- low-density a-InGaZnO₄ model with ρ = 5.24 g·cm⁻³, Ga atom (bonded to 4 O at 1.79 to 1.87 Å), pristine, quenched model 2: r2SCAN with semicore states (remark: such values missed their lab check; a learned potential made the glass) C_Q(⁷¹Ga) -21.7 MHz